Calculated properties

Crystal & System & Functional & Remark & Result \\
\hline
hydrogen interstitial defect in a-In-Sn-O, In/Sn = 5/1 & 155-atom supercell, sample 2 & DD-PBE0 & a learned potential made the glass; the activation energy is too high, to judge by measurements on In-Ga-Zn oxides & long-range migration enthalpy E$_{m}$ from the ground-state site, q = +1 1.45 eV \\
hydrogen interstitial defect in a-In-Ti-O, In/Ti = 5/1 & 155-atom supercell, sample 6 & DD-PBE0 & a learned potential made the glass; the activation energy is too high, to judge by measurements on In-Ga-Zn oxides & long-range migration enthalpy E$_{m}$ from the ground-state site, q = +1 1.42 eV \\
V_O defect in amorphous In$_{2}$O$_{3}$ & 180-atom supercell, sample 1 & HISS & a learned potential made the glass; not checked against measurements; corrected for the glass's own relaxation; a lower path may be missing & long-range migration enthalpy E$_{m}$ from the ground-state site, q = +2 1.17 eV \\
interstitial hydrogen in amorphous SnO$_{2}$ & 156-atom supercell, sample 1 & HSE06 (relaxed in HSE06) & a learned potential made the glass; the activation energy is too high, to judge by measurements on In-Ga-Zn oxides & long-range migration enthalpy E$_{m}$ from the ground-state site, q = +1 1.40 eV \\
hydrogen interstitial defect in a-Sn-Zn-O, Sn/Zn = 1/2 & average over samples & DFT-r2SCAN & a learned potential made the glass; the activation energy is too high, to judge by measurements on In-Ga-Zn oxides & long-range migration enthalpy E$_{m}$ from the ground-state site, q = +1 1.16 eV \\
H at an interstitial site in amorphous In-Ga-Mg oxide (In:Ga:Mg = 1:1:1 at. ratio) & 154-atom supercell, sample 4 & DFT-HSE06 & a learned potential made the glass; the activation energy is too high, to judge by measurements on In-Ga-Zn oxides & long-range migration enthalpy E$_{m}$ from the ground-state site, q = +1 1.45 eV \\
O-vacancy defect in an a-In-Zn-O film composition of In:Zn = 1:2 (atomic) & 156-atom supercell, sample 5 & DFT-HSE06 & a learned potential made the glass; not checked against measurements; corrected for the glass's own relaxation & long-range migration enthalpy E$_{m}$ from the ground-state site, q = +2 1.56 eV \\
hydrogen interstitial defect in a-In-Mg-O, In/Mg = 5/1 & average over samples & DD-PBE0 & a learned potential made the glass; the activation energy is too high, to judge by measurements on In-Ga-Zn oxides & long-range migration enthalpy E$_{m}$ from the ground-state site, q = +1 1.31 eV \\
interstitial H atom in amorphous InGaSnZnO of composition In:Ga:Sn:Zn = 2:1:1:2 & 145-atom supercell, sample 4 & HSE06 (relaxed in HSE06) & a learned potential made the glass; the activation energy is too high, to judge by measurements on In-Ga-Zn oxides & long-range migration enthalpy E$_{m}$ from the ground-state site, q = +1 1.35 eV \\
H at an interstitial site in amorphous In-Sn-Zn oxide (In:Sn:Zn = 3:1:2 at. ratio) & 145-atom supercell, sample 5 & DFT-HSE06 & a learned potential made the glass; the activation energy is too high, to judge by measurements on In-Ga-Zn oxides & long-range migration enthalpy E$_{m}$ from the ground-state site, q = +1 1.26 eV \\
H at an interstitial site in amorphous In-Al-Zn oxide (In:Al:Zn = 3:1:2 at. ratio) & 154-atom supercell, sample 3 & HISS & a learned potential made the glass; the activation energy is too high, to judge by measurements on In-Ga-Zn oxides & long-range migration enthalpy E$_{m}$ from the ground-state site, q = +1 1.66 eV \\